DFT results

Crystal	Symmetry	Theory	RPA stabilisation of the most favourable antiparallel state with respect to the ferromagnet [meV per magnetic atom]
FeWBr3Cl3	Pmma	derived from the RPA on the spins' coupling (on r2SCAN+U's orbitals)	274
V3Si4O10F2	C2/m	derived from the RPA on the spins' coupling (on r2SCAN+U's orbitals)	137
MgMo2O4	Fd-3m, cubic	derived from the RPA on the spins' coupling (on r2SCAN+U's orbitals)	328
Ni14O13F2	R-3m, rhombohedral	derived from the RPA on the spins' coupling (on r2SCAN+U's orbitals)	106